First-principles data

At the rev-vdW-DF2 with spin-orbit coupling level, 5-layer MoSe₂ stacked AbA BcB CaC BcB CaC from bottom to top (bottom-up stacking notation, uppercase anions) (remark: not checked against measurements) shows a conduction band minimum relative to the vacuum above (at 0.56 of the way from Γ to K) of -4.354 eV, a share of the conduction band minimum on layer 1 from the bottom of 18 %, a share of the conduction band minimum on layer 2 from the bottom of 30 %, a share of the conduction band minimum on layer 3 from the bottom of 25 %, a share of the conduction band minimum on layer 4 from the bottom of 22 % and a share of the conduction band minimum on layer 5 from the bottom of 6 %.